Simulation summary

formula; symmetry; functional; result
CsCuRhBr6; C2; r2SCAN+rVV10; computed smallest valence-to-conduction band separation at the same k-point 0.41 eV
C13H16N2O6S; P1, no. 1; r2SCAN+rVV10; computed smallest valence-to-conduction band separation at the same k-point 2.46 eV
TlBi2CrO6; R3, no. 146; HSE06; "computed smallest valence-to-conduction band separation at the same k-point 2.33 eV; bandgap calculated with spin–orbit coupling (SOC) 2.28 eV"
RbU2O5F; P4/mmm, no. 123; HSE06; computed smallest valence-to-conduction band separation at the same k-point 3.78 eV